Within optB88-vdW, GaAl<sub>4</sub>BN<sub>6</sub> in P3m1 (remark: doubtful: it includes the strain energy of another functional's geometry) is found to have a formation energy from the elements of -1.32 eV per atom. Within DFT-LDA, MnS2 in Pnma (remark: doubtful: it includes the strain energy of another functional's geometry) is found to have a formation energy from the elements of -0.66 eV per atom. In the lab, MnS2 (hauerite, Pa-3) shows a formation enthalpy of -223.8 kJ/mol (298 K). Cr<sub>3</sub>NiPb<sub>4</sub> in P-3m1 was studied in r²SCAN, where its formation energy from the elements equals 0.32 eV per atom. Within GGA-PBEsol, K<sub>2</sub>SiBrI<sub>5</sub> in I4mm is found to have a formation energy from the elements of -1.02 eV per atom. Cd<sub>2</sub>SnGeO<sub>6</sub> in R3 was studied in MACE-MPA-0 (machine-learned potential), where its formation energy from the elements equals -1.52 eV per atom. Li4ZrO4 in Cmcm was studied in GGA-PBEsol, where its formation energy from the elements equals -2.47 eV per atom. In the lab, Li4ZrO4 (phase not stated) shows a formation enthalpy of -567 kcal/mol (single crystal, 298 K). CoPd in R-3m was studied in optB88-vdW (remark: doubtful: it includes the strain energy of another functional's geometry), where its formation energy from the elements equals 0.12 eV per atom. CuAl3 in C2/m was studied in LAK, where its formation energy from the elements equals -0.05 eV per atom. Within GGA-PBE, Pt<sub>4</sub>GeSi<sub>3</sub> in Cmc2<sub>1</sub> is found to have a formation energy from the elements of -0.60 eV per atom. GeSb<sub>2</sub>Se<sub>2</sub>Te<sub>2</sub> in R3m was studied in SCAN (remark: doubtful: it includes the strain energy of another functional's geometry), where its formation energy from the elements equals -0.13 eV per atom. Pt<sub>8</sub>SiGe<sub>3</sub> in P-6m2 was studied in GGA-PBE, where its formation energy from the elements equals -0.28 eV per atom. Within MS2, Ga<sub>2</sub>AlSbAs<sub>2</sub> in Cm (remark: doubtful: it includes the strain energy of another functional's geometry) is found to have a formation energy from the elements of -0.33 eV per atom.